Relaxed structures from a DFT study of OH adsorbed on Al/Rh-terminated RhAl(110) precovered with 5.9 Al(CH3) per nm²

They can include metastable forms and reference structures, such as a clean host or a free molecule. Learned potentials proposed many of the starting structures, and made any amorphous part.

A slab (Al38C6H19ORh32), relaxed in rev-vdW-DF2 with the first 32 atoms held:
96
Lattice="10.3569 0 0 -3.4523 9.7646 0 0 0 25" pbc="T T F"
Rh 0.863 1.221 6
Al 3.452 1.221 6
Rh 6.042 1.221 6
Al 8.631 1.221 6
Al 0 3.662 6
Rh 2.589 3.662 6
Al 5.178 3.662 6
Rh 7.768 3.662 6
Rh -0.863 6.103 6
Al 1.726 6.103 6
Rh 4.315 6.103 6
Al 6.905 6.103 6
Al -1.726 8.544 6
Rh 0.863 8.544 6
Al 3.452 8.544 6
Rh 6.042 8.544 6
Al 0 0 8.114
Rh 2.589 0 8.114
Al 5.178 0 8.114
Rh 7.768 0 8.114
Rh -0.863 2.441 8.114
Al 1.726 2.441 8.114
Rh 4.315 2.441 8.114
Al 6.905 2.441 8.114
Al -1.726 4.882 8.114
Rh 0.863 4.882 8.114
Al 3.452 4.882 8.114
Rh 6.042 4.882 8.114
Rh -2.589 7.324 8.114
Al 0 7.324 8.114
Rh 2.589 7.324 8.114
Al 5.179 7.324 8.114
Rh 0.862 1.218 10.176
Al 3.431 1.236 10.213
Rh 6.058 1.197 10.224
Al 8.634 1.22 10.223
Al 0.02 3.648 10.206
Rh 2.591 3.663 10.176
Al 5.173 3.659 10.226
Rh 7.748 3.684 10.222
Rh -0.891 6.114 10.222
Al 1.728 6.1 10.223
Rh 4.321 6.109 10.249
Rh 0.891 8.536 10.224
Rh 6.038 8.537 10.249
Al -1.725 8.55 10.226
Al 6.909 6.1 10.256
Al 3.449 8.547 10.263
Al 0.025 0.036 12.308
Rh 2.562 0.013 12.287
Rh -0.845 2.423 12.272
Al 6.906 2.438 12.3
Rh 4.295 2.462 12.287
Al 3.427 4.847 12.308
Rh 0.887 4.871 12.272
Al 0.003 7.323 12.3
Al 5.175 7.326 12.334
Al 5.103 0.053 12.421
Al -1.649 4.828 12.422
Rh 7.764 0.012 12.486
Rh 6.051 4.873 12.481
Rh -2.577 7.317 12.48
Rh 2.577 7.323 12.486
Al 1.708 2.454 13.157
Al 8.785 1.472 14.319
Al 5.075 3.445 14.308
Al 1.542 5.874 14.319
Al -1.554 8.713 14.308
Al 6.863 6.133 14.402
Al 3.464 8.536 14.405
O 1.629 2.508 14.932
H 2.317 2.023 15.415
C 4.977 3.124 16.248
C -1.281 8.909 16.247
C 8.819 1.768 16.259
C 1.279 5.741 16.259
H 4.739 2.062 16.431
H 9.245 2.767 16.447
H 0.481 5.005 16.448
C 6.717 6.237 16.363
C 3.52 8.498 16.371
H -0.358 9.485 16.43
H 7.826 1.703 16.728
H 4.173 3.723 16.707
H 5.765 5.818 16.723
H 1.008 6.698 16.729
H 6.788 7.275 16.721
H -2.112 9.467 16.71
H 9.478 1.04 16.761
H 5.913 3.357 16.776
H 2.186 5.365 16.759
H 7.53 5.667 16.845
H 3.422 7.476 16.764
H -1.189 7.947 16.773
H 4.454 8.927 16.762
H 2.687 9.091 16.789

A slab (Al38C6H19ORh32), relaxed in rev-vdW-DF2 with the first 32 atoms held:
96
Lattice="10.3569 0 0 -3.4523 9.7646 0 0 0 25" pbc="T T F"
Rh 0.863 1.221 6
Al 3.452 1.221 6
Rh 6.042 1.221 6
Al 8.631 1.221 6
Al 0 3.662 6
Rh 2.589 3.662 6
Al 5.178 3.662 6
Rh 7.768 3.662 6
Rh -0.863 6.103 6
Al 1.726 6.103 6
Rh 4.315 6.103 6
Al 6.905 6.103 6
Al -1.726 8.544 6
Rh 0.863 8.544 6
Al 3.452 8.544 6
Rh 6.042 8.544 6
Al 0 0 8.114
Rh 2.589 0 8.114
Al 5.178 0 8.114
Rh 7.768 0 8.114
Rh -0.863 2.441 8.114
Al 1.726 2.441 8.114
Rh 4.315 2.441 8.114
Al 6.905 2.441 8.114
Al -1.726 4.882 8.114
Rh 0.863 4.882 8.114
Al 3.452 4.882 8.114
Rh 6.042 4.882 8.114
Rh -2.589 7.324 8.114
Al 0 7.324 8.114
Rh 2.589 7.324 8.114
Al 5.179 7.324 8.114
Rh 0.867 1.228 10.249
Rh 6.014 1.228 10.223
Al 8.63 1.215 10.226
Rh 2.583 3.656 10.249
Al 5.177 3.665 10.223
Rh 7.796 3.651 10.222
Rh -0.844 6.08 10.222
Al 1.731 6.106 10.226
Rh 4.313 6.101 10.176
Al 6.885 6.117 10.206
Al -1.729 8.544 10.223
Al 3.474 8.529 10.213
Rh 6.042 8.546 10.176
Rh 0.846 8.568 10.224
Al 3.456 1.218 10.263
Al -0.004 3.665 10.256
Al 1.731 2.438 12.334
Al 6.901 2.442 12.3
Al 3.478 4.918 12.308
Rh 6.018 4.893 12.272
Al -0.002 7.326 12.3
Rh 2.61 7.302 12.287
Rh 7.749 7.342 12.272
Al 6.88 9.728 12.308
Rh 4.342 9.752 12.288
Al 8.554 4.936 12.422
Al 1.802 9.711 12.42
Rh 4.328 2.442 12.486
Rh 9.482 2.447 12.48
Rh 0.854 4.891 12.48
Rh -0.86 9.753 12.486
Al 5.197 7.31 13.156
Al 8.46 1.051 14.308
Al 5.363 3.891 14.319
Al 1.829 6.32 14.308
Al -1.881 8.294 14.319
Al 3.445 1.226 14.405
Al 0.045 3.63 14.402
O 5.274 7.254 14.932
H 4.587 7.741 15.415
C 8.191 0.853 16.248
C 1.926 6.64 16.248
C 5.629 4.025 16.259
C -1.92 8 16.259
H 7.266 0.279 16.432
C 3.401 1.258 16.371
C 0.202 3.519 16.361
H 6.421 4.767 16.447
H -2.357 7.007 16.447
H 2.16 7.702 16.433
H 9.021 0.29 16.706
H 0.129 2.481 16.717
H 5.908 3.069 16.727
H 1.157 3.933 16.717
H 2.732 6.043 16.707
H -0.926 8.055 16.728
H 4.241 0.668 16.78
H 2.473 0.823 16.769
H 8.104 1.814 16.777
H 3.497 2.279 16.767
H 4.719 4.393 16.762
H 0.99 6.403 16.776
H -2.57 8.736 16.761
H -0.606 4.091 16.851

A slab (Al38C6H19ORh32), relaxed in rev-vdW-DF2 with the first 32 atoms held:
96
Lattice="10.3569 0 0 -3.4523 9.7646 0 0 0 25" pbc="T T F"
Rh 0.863 1.221 6
Al 3.452 1.221 6
Rh 6.042 1.221 6
Al 8.631 1.221 6
Al 0 3.662 6
Rh 2.589 3.662 6
Al 5.178 3.662 6
Rh 7.768 3.662 6
Rh -0.863 6.103 6
Al 1.726 6.103 6
Rh 4.315 6.103 6
Al 6.905 6.103 6
Al -1.726 8.544 6
Rh 0.863 8.544 6
Al 3.452 8.544 6
Rh 6.042 8.544 6
Al 0 0 8.114
Rh 2.589 0 8.114
Al 5.178 0 8.114
Rh 7.768 0 8.114
Rh -0.863 2.441 8.114
Al 1.726 2.441 8.114
Rh 4.315 2.441 8.114
Al 6.905 2.441 8.114
Al -1.726 4.882 8.114
Rh 0.863 4.882 8.114
Al 3.452 4.882 8.114
Rh 6.042 4.882 8.114
Rh -2.589 7.324 8.114
Al 0 7.324 8.114
Rh 2.589 7.324 8.114
Al 5.179 7.324 8.114
Rh 0.862 1.219 10.177
Al 3.43 1.236 10.213
Rh 6.06 1.199 10.221
Al 8.636 1.222 10.225
Al 0.019 3.648 10.211
Rh 2.59 3.663 10.177
Al 5.175 3.66 10.225
Rh 7.75 3.684 10.224
Rh -0.89 6.112 10.224
Al 1.726 6.098 10.225
Rh 4.322 6.11 10.248
Al -1.725 8.548 10.225
Rh 0.89 8.534 10.221
Rh 6.037 8.536 10.248
Al 6.909 6.1 10.257
Al 3.449 8.546 10.259
Al 0.026 0.033 12.301
Rh 2.56 0.007 12.284
Rh -0.844 2.421 12.281
Al 6.91 2.438 12.307
Rh 4.3 2.466 12.284
Al 3.43 4.847 12.301
Rh 0.888 4.871 12.281
Al 0.004 7.319 12.307
Al 5.165 7.332 12.344
Al 5.095 0.059 12.39
Al -1.65 4.829 12.429
Rh 7.762 0.011 12.481
Rh 6.051 4.877 12.479
Rh -2.581 7.316 12.479
Rh 2.577 7.325 12.481
Al 1.712 2.452 13.15
Al 8.81 1.425 14.322
Al 5.076 3.448 14.307
Al 1.593 5.866 14.322
Al -1.56 8.712 14.307
Al 6.839 6.149 14.4
Al 3.347 8.618 14.4
O 1.692 2.467 14.927
H 2.399 1.962 15.361
C 4.987 3.135 16.249
C -1.299 8.903 16.249
C 8.958 1.625 16.268
C 1.451 5.662 16.267
H 4.792 2.067 16.441
C 6.617 6.306 16.352
C 3.14 8.763 16.351
H -0.36 9.449 16.443
H -0.548 2.295 16.465
H 1.1 4.638 16.465
H 6.66 0.046 16.682
H 8.047 2.066 16.706
H 4.156 3.706 16.698
H 5.649 5.898 16.681
H 0.733 6.376 16.705
H 6.676 7.354 16.681
H 2.17 8.361 16.679
H -2.118 9.492 16.696
H 9.14 0.669 16.784
H 5.91 3.412 16.78
H 2.413 5.806 16.785
H -1.248 7.942 16.782
H 7.405 5.75 16.888
H 3.926 8.2 16.882

A slab (Al38C6H18Rh32), relaxed in rev-vdW-DF2 with the first 32 atoms held:
94
Lattice="10.3569 0 0 -3.4523 9.7646 0 0 0 25" pbc="T T F"
Rh 0.863 1.221 6
Al 3.452 1.221 6
Rh 6.042 1.221 6
Al 8.631 1.221 6
Al 0 3.662 6
Rh 2.589 3.662 6
Al 5.178 3.662 6
Rh 7.768 3.662 6
Rh -0.863 6.103 6
Al 1.726 6.103 6
Rh 4.315 6.103 6
Al 6.905 6.103 6
Al -1.726 8.544 6
Rh 0.863 8.544 6
Al 3.452 8.544 6
Rh 6.042 8.544 6
Al 0 0 8.114
Rh 2.589 0 8.114
Al 5.178 0 8.114
Rh 7.768 0 8.114
Rh -0.863 2.441 8.114
Al 1.726 2.441 8.114
Rh 4.315 2.441 8.114
Al 6.905 2.441 8.114
Al -1.726 4.882 8.114
Rh 0.863 4.882 8.114
Al 3.452 4.882 8.114
Rh 6.042 4.882 8.114
Rh -2.589 7.324 8.114
Al 0 7.324 8.114
Rh 2.589 7.324 8.114
Al 5.179 7.324 8.114
Rh 0.866 1.226 10.195
Al 3.448 1.224 10.205
Rh 6.062 1.199 10.224
Al 8.633 1.222 10.224
Al 0.002 3.66 10.207
Rh 2.585 3.657 10.195
Al 5.179 3.662 10.223
Rh 7.749 3.685 10.227
Rh -0.891 6.113 10.227
Al 1.725 6.101 10.224
Al -1.726 8.544 10.223
Rh 0.89 8.532 10.223
Rh 4.319 6.107 10.251
Al 6.907 6.101 10.255
Al 3.451 8.545 10.252
Rh 6.039 8.54 10.251
Al 0.019 0.017 12.315
Al 6.912 2.439 12.311
Rh 9.492 2.416 12.29
Rh 4.321 2.468 12.288
Rh 0.886 4.893 12.29
Al 3.443 4.859 12.315
Al 0.004 7.318 12.311
Al 5.168 7.331 12.345
Rh -0.886 9.751 12.287
Al 5.101 0.055 12.382
Al -1.657 4.833 12.424
Rh 7.759 0.004 12.482
Al 1.728 2.44 12.481
Rh 6.052 4.88 12.483
Rh -2.583 7.315 12.483
Rh 2.582 7.331 12.482
Al 8.791 1.381 14.314
Al 5.085 3.451 14.314
Al 1.626 5.899 14.314
Al -1.557 8.702 14.313
Al 6.844 6.147 14.404
Al 3.346 8.619 14.403
C 9.044 1.57 16.257
C 4.993 3.136 16.255
C 1.527 5.599 16.256
C -1.287 8.896 16.253
H 4.723 2.083 16.438
H -0.418 2.183 16.449
H 1.246 4.55 16.448
C 6.64 6.293 16.36
C 3.14 8.765 16.357
H -0.382 9.499 16.433
H 6.651 0.048 16.688
H 8.185 2.083 16.721
H 4.211 3.76 16.72
H 5.675 5.886 16.697
H 0.756 6.238 16.718
H 6.707 7.34 16.696
H 2.172 8.358 16.687
H -2.133 9.429 16.72
H 9.165 0.606 16.775
H 5.938 3.348 16.778
H 2.475 5.805 16.778
H -1.174 7.935 16.778
H 7.432 5.732 16.885
H 3.929 8.207 16.888
